DFT results

- orthorhombic K₂CdSn (space group Cmcm): derived from HSE06 under pressure (with r2SCAN's cells and pressures) magnitude of the HSE06 bandgap deformation potential aV 0.75 eV